Relaxed structures from a DFT study of amorphous Ru54W36N10; melt-quenched

They can include metastable forms, forms that only their symmetry keeps from distorting, and reference structures, such as a clean host or a free molecule. Many lattices were held, and may come from another functional. Learned potentials proposed many of the starting structures, and made any amorphous part.

A cell of the glass (14 N, 76 Ru and 50 W atoms), relaxed in PBEsol with its volume free:
140
Lattice="12.4606 0 0 0 12.4606 0 0 0 12.4606" pbc="T T T"
Ru 11.971 1.769 0.045
Ru 3.197 9.738 0.027
N 6.643 0.286 0.243
Ru 2.475 2.566 0.195
Ru 6.799 3.514 0.16
Ru 3.294 12.375 0.236
W 2.083 5.318 0.339
W 12.017 7.053 0.299
W 9.378 4.549 0.363
W 6.302 6.234 0.408
Ru 0.59 9.886 0.467
W 5.107 1.503 0.749
W 5.566 10.992 0.67
W 10.282 9.818 0.818
Ru 12.142 4.001 0.945
Ru 1.018 12.435 1.057
N 7.696 5.022 1.175
Ru 9.647 7.416 1.203
W 7.387 8.895 1.338
W 10.35 0.243 1.45
Ru 2.009 7.821 1.453
Ru 4.582 4.051 1.717
W 7.808 1.218 1.847
Ru 4.808 8.163 1.88
Ru 9.944 2.858 2.233
N 6.662 7.192 2.154
N 4.549 10.16 2.201
Ru 8.018 11.169 2.177
Ru 3.057 1.639 2.414
Ru 10.533 5.444 2.369
Ru 1.957 3.898 2.54
Ru 11.91 8.471 2.494
Ru 0.477 6.032 2.589
Ru 2.566 10.034 2.596
Ru 12.439 1.653 2.653
W 12.16 10.963 2.713
W 7.18 3.974 2.771
W 3.308 6.018 2.822
Ru 4.413 12.006 3.011
Ru 5.608 1.91 3.218
Ru 9.519 9.183 3.248
N 11.206 0.186 3.431
Ru 5.765 5.959 3.451
W 8.36 6.736 3.581
W 6.017 9.886 3.57
Ru 12.056 3.917 3.807
Ru 1.825 12.31 3.764
W 1.775 7.781 4.009
N 7.67 8.651 4.063
Ru 9.257 12.174 4.188
Ru 8.151 2.204 4.333
W 3.971 3.576 4.395
W 9.56 4.466 4.409
W 11.226 6.958 4.411
Ru 1.7 2.309 4.531
Ru 4.276 8.164 4.464
W 6.565 12.323 4.644
W 10.692 1.804 4.659
Ru 0.947 9.905 4.663
Ru 1.443 5.354 4.921
Ru 3.918 0.941 5.1
W 10.929 9.593 5.229
W 8.156 10.203 5.277
Ru 3.293 10.766 5.294
Ru 11.983 12.074 5.273
W 6.955 4.677 5.396
W 4.037 5.946 5.638
W 6.734 7.619 5.616
Ru 6.047 2.149 5.919
Ru 5.59 9.924 6.071
Ru 12.416 2.862 6.225
Ru 0.292 7.896 6.317
W 1.667 0.514 6.422
W 11.586 5.321 6.366
W 9.097 6.479 6.395
Ru 9.706 3.399 6.614
Ru 2.479 3.586 6.578
W 8.384 1.075 6.71
W 2.859 8.28 6.658
Ru 9.96 11.411 6.774
Ru 4.966 4.114 7.081
Ru 1.286 10.411 7.11
W 4.997 12.123 7.108
Ru 9.002 8.949 7.328
W 11.108 1.182 7.459
Ru 1.821 5.966 7.495
Ru 7.438 11.261 7.52
Ru 6.727 6.025 7.624
Ru 7.453 3.462 7.733
Ru 3.956 1.855 7.75
W 11.427 9.622 8.062
Ru 3.722 10.232 8.064
N 12.372 5.642 8.198
N 4.288 8.302 8.166
W 4.27 6.318 8.33
Ru 10.986 7.189 8.328
W 6.324 8.702 8.346
Ru 6.45 1.225 8.433
W 1.312 2.072 8.638
W 11.686 3.733 8.561
Ru 9.448 4.975 8.646
Ru 1.102 8.296 8.848
Ru 12.456 11.862 8.78
Ru 2.58 12.279 8.794
Ru 3.017 3.925 9.034
Ru 8.366 7.298 9.05
W 9.146 2.287 9.307
W 9.677 11.923 9.27
Ru 5.529 3.513 9.473
Ru 8.208 9.851 9.743
N 11.077 10.617 9.827
Ru 6.291 11.525 9.787
Ru 11.584 1.527 10.058
W 0.028 6.111 10.131
Ru 2.646 6.009 10.232
W 3.864 8.466 10.163
W 7.709 4.554 10.346
Ru 5.932 6.679 10.261
W 3.849 1.564 10.422
W 1.721 10.322 10.357
N 8.809 0.708 10.626
Ru 4.172 11.201 10.628
Ru 11.439 8.745 10.749
Ru 0.97 3.601 10.78
W 6.917 1.45 10.877
Ru 10.707 3.824 10.871
Ru 10.016 6.386 10.922
Ru 1.454 0.771 10.991
N 7.675 6.322 11.328
N 5.335 2.644 11.442
Ru 1.499 7.976 11.381
Ru 6.025 9.258 11.35
W 11.888 11.598 11.439
W 4.287 4.439 11.596
W 8.422 8.213 11.572
W 8.121 11.581 11.897
N 0.266 5.222 11.977
Ru 9.202 2.014 12.207
Ru 3.936 7 12.258
N 10.095 11.528 12.278

A cell of the glass (14 N, 76 Ru and 50 W atoms), relaxed in PBEsol with its volume free:
140
Lattice="12.4673 0 0 0 12.4673 0 0 0 12.4673" pbc="T T T"
Ru 11.109 3.576 0.017
W 2.878 2.135 0.226
Ru 7.071 6.13 0.157
Ru 4.183 12.332 0.228
N 5.923 7.801 0.281
N 10.091 9.473 0.328
W 2.534 5.845 0.354
Ru 2.18 8.331 0.526
Ru 11.705 8.203 0.615
Ru 9.013 7.804 0.693
W 9.308 5.233 0.914
W 4.88 9.465 0.894
Ru 5.272 2.346 1.008
W 12.244 5.848 1.094
W 6.457 11.72 1.161
Ru 0.335 10.568 1.42
W 1.097 3.567 1.487
W 8.908 2.582 1.605
Ru 8.93 12.14 1.632
W 5.081 6.513 1.651
Ru 1.645 0.446 2.032
W 3.821 4.241 2.05
Ru 2.827 10.554 1.988
Ru 7.518 9.577 2.206
Ru 6.714 4.222 2.276
W 10.395 9.921 2.34
N 10.468 1.724 2.412
Ru 6.946 1.282 2.565
W 4.236 0.428 2.677
W 0.738 8.268 2.722
N 11.577 11.48 2.713
N 0.548 2.148 2.788
Ru 7.716 6.804 2.794
W 11.071 3.715 2.857
Ru 2.901 6.933 2.868
W 10.485 6.89 2.899
N 2.075 4.212 3.218
Ru 5.291 10.75 3.435
W 11.808 0.77 3.547
Ru 8.98 4.729 3.547
Ru 5.25 7.976 3.593
Ru 4.97 2.72 3.728
W 0.607 5.583 3.673
W 2.339 2.284 3.81
N 7.146 8.42 3.842
Ru 9.258 1.094 4.003
W 8.166 11.343 3.991
W 3.126 9.229 4.145
W 0.42 10.646 4.1
Ru 9.025 8.864 4.248
Ru 2.744 11.716 4.321
W 5.709 5.413 4.42
W 7.406 3.008 4.643
W 3.165 4.875 4.834
W 11.54 8.452 4.79
Ru 6.152 0.529 4.894
Ru 12.4 3.129 4.942
N 6.577 10.978 5.041
Ru 1.676 7.29 5.193
Ru 10.451 11.037 5.185
W 10.905 5.537 5.319
Ru 1.062 0.76 5.567
Ru 3.794 1.112 5.66
Ru 9.725 3.279 5.762
W 6.901 7.806 5.793
Ru 8.004 5.426 5.856
N 3.063 10.183 5.986
Ru 11.018 1.079 6.103
W 4.168 7.105 6.068
W 4.986 10.98 6.211
W 5.026 3.321 6.263
W 8.254 0.879 6.413
Ru 2.124 2.939 6.4
Ru 1.005 5.178 6.426
Ru 9.491 7.426 6.422
N 5.253 8.905 6.446
Ru 8.259 10.061 6.534
W 1.17 9.429 6.568
Ru 12.12 7.304 6.96
Ru 12.381 11.447 7.071
Ru 2.51 11.865 7.074
Ru 5.888 5.558 7.235
Ru 7.484 3.293 7.266
W 11.877 3.274 7.314
Ru 5.785 1.067 7.402
W 10.665 9.57 7.378
W 3.409 4.951 7.745
W 3.658 9.307 7.844
Ru 2.125 7.171 7.867
W 9.723 4.967 8.009
W 9.896 12.073 7.971
Ru 6.327 9.181 8.149
W 3.356 1.788 8.221
Ru 0.842 1.082 8.262
Ru 9.691 2.184 8.335
W 7.787 7.04 8.402
Ru 7.214 11.615 8.354
Ru 1.373 3.695 8.843
Ru 4.516 11.76 8.764
Ru 10.392 7.394 8.855
Ru 5.408 3.375 9.008
Ru 0.024 5.844 8.981
Ru 4.664 7.136 8.963
Ru 0.188 8.814 9.037
Ru 8.701 9.588 9.136
Ru 1.808 10.907 9.249
N 8.156 5.135 9.306
W 7.337 1.588 9.436
Ru 11.661 11.314 9.672
Ru 11.416 3.64 9.862
W 6.298 5.412 10.102
Ru 2.641 8.494 10.124
Ru 2.697 5.804 10.174
W 4.895 9.764 10.323
Ru 8.8 11.932 10.323
Ru 3.024 0.476 10.442
Ru 3.119 3.133 10.446
W 10.471 1.256 10.666
W 8.968 3.75 10.687
Ru 0.757 1.877 10.763
Ru 8.86 6.416 10.755
W 10.517 9.067 10.771
Ru 6.211 11.936 10.885
Ru 5.307 1.796 11.028
W 6.967 8.177 10.961
W 0.675 7.167 11.073
N 12.041 0.145 11.202
Ru 11.119 5.822 11.242
Ru 0.549 9.79 11.392
Ru 0.947 4.286 11.483
Ru 4.425 7.265 11.542
Ru 2.945 10.442 11.749
N 6.241 10.082 11.824
Ru 4.578 4.48 11.861
W 7.806 1.196 12.089
W 8.269 10.307 12.142
N 9.638 2.206 12.167
Ru 7.008 3.648 12.165
Ru 10.832 11.28 12.154
Ru 1.267 12.311 12.161

A cell of the glass (14 N, 76 Ru and 50 W atoms), relaxed in PBEsol with its volume free:
140
Lattice="12.4468 0 0 0 12.4468 0 0 0 12.4468" pbc="T T T"
Ru 7.079 0.697 0.048
N 4.671 3.56 0.058
W 9.76 8.755 0.059
Ru 11.461 1.894 0.282
W 6.857 3.196 0.257
N 7.691 8.56 0.472
W 4.587 1.668 0.578
Ru 10.6 5.961 0.599
Ru 4.36 9.769 0.631
Ru 2.252 5.44 0.829
Ru 6.824 5.701 0.765
Ru 10.839 10.972 0.797
W 1.667 10.631 0.993
Ru 4.656 7.123 1.317
Ru 8.893 1.98 1.501
N 0.737 4.08 1.482
W 1.974 2.501 1.554
Ru 0.527 0.323 1.708
W 5.903 11.6 1.726
Ru 1.882 7.857 1.848
Ru 11.618 8.007 1.835
Ru 8.489 11.682 1.764
Ru 8.629 7.293 1.889
W 4.666 4.297 1.975
Ru 3.482 12.256 1.972
Ru 11.047 3.715 2.09
W 8.754 4.717 2.089
Ru 6.683 9.154 2.126
N 2.889 9.652 2.165
W 0.486 5.584 2.777
Ru 9.714 9.722 2.773
Ru 12.239 10.419 2.82
W 10.552 0.407 2.87
Ru 6.836 3.308 3.022
Ru 4.558 1.887 3.227
W 6.295 6.515 3.238
N 0.552 8.678 3.249
Ru 7.119 0.845 3.268
W 3.313 6.165 3.346
W 4.311 8.796 3.258
Ru 10.51 6.166 3.379
N 0.092 0.868 3.592
Ru 2.679 3.679 3.626
W 2.16 0.902 3.942
Ru 0.156 2.804 3.931
Ru 9.228 2.603 3.967
W 2.412 10.81 3.978
Ru 7.79 10.769 4.138
Ru 5.093 11.354 4.125
W 8.644 8.02 4.32
N 1.503 6.189 4.406
Ru 8.166 5.084 4.469
Ru 11.384 8.468 4.518
W 1.864 8.215 4.743
W 5.18 4.31 4.753
N 10.297 12.261 4.821
Ru 6.297 8.98 4.87
W 12.327 11.731 4.887
W 10.728 4.316 5.035
Ru 5.673 1.15 5.417
Ru 4.482 7.049 5.447
W 8.459 0.453 5.487
W 9.96 10.322 5.586
Ru 11.031 1.535 5.707
Ru 3.272 2.457 5.744
Ru 2.67 5.143 5.74
Ru 7.381 2.941 5.765
Ru 3.882 9.551 5.768
Ru 0.206 6.315 5.889
Ru 10.129 6.729 6.005
W 6.825 6.489 6.056
W 0.769 3.568 6.24
W 3.747 12.233 6.211
Ru 1.216 0.886 6.361
Ru 1.486 10.475 6.477
Ru 6.225 11.178 6.465
Ru 8.231 8.509 6.93
W 12.288 8.673 6.914
Ru 8.715 4.778 6.968
Ru 2.432 7.629 7.142
Ru 5.01 4.994 7.211
Ru 11.537 11.685 7.336
Ru 11.209 4.65 7.599
W 5.632 8.614 7.642
W 4.833 2.111 7.654
Ru 9.438 2.414 7.669
Ru 7.159 0.984 7.81
W 8.627 11.256 7.82
N 7.134 9.924 7.882
W 11.933 1.867 8.06
Ru 2.317 2.557 8.218
Ru 2.584 5.24 8.203
Ru 10.241 9.47 8.211
Ru 3.522 10.291 8.193
W 6.857 3.606 8.362
Ru 9.777 6.875 8.421
W 2.011 12.34 8.437
Ru 7.121 6.407 8.51
Ru 0.327 6.54 8.51
N 3.78 8.301 8.68
W 5.091 12.051 8.862
N 0.111 8.428 9.062
Ru 0.605 4.041 9.227
Ru 10.359 0.378 9.441
W 12.351 10.392 9.356
Ru 4.353 3.901 9.526
W 9.107 4.647 9.479
W 4.588 6.533 9.477
N 6.218 7.959 9.626
W 2.024 8.386 9.707
W 8.27 8.633 9.766
W 3.494 1.339 10.134
W 8.375 2.121 10.124
N 1.017 11.987 10.054
Ru 7.815 12.121 10.076
Ru 10.832 2.819 10.222
Ru 5.93 1.823 10.339
Ru 10.929 8.09 10.324
N 6.139 10.967 10.314
Ru 11.288 5.534 10.432
W 4.768 9.453 10.367
Ru 0.788 1.715 10.451
Ru 2.009 5.692 10.632
Ru 9.926 10.54 10.643
Ru 6.805 4.649 10.695
W 2.461 10.733 10.852
Ru 8.737 6.517 11.179
Ru 2.685 3.272 11.614
Ru 4.827 11.929 11.568
W 12.216 12.099 11.578
W 6.292 7.698 11.704
W 4.424 5.396 11.786
Ru 2.956 7.799 11.895
W 9.587 0.389 11.964
W 0.165 4.006 11.96
Ru 0.238 9.371 11.959
W 7.178 10.322 11.956
W 9.439 3.839 12.092
Ru 2.383 0.55 12.25
W 0.341 6.919 12.202
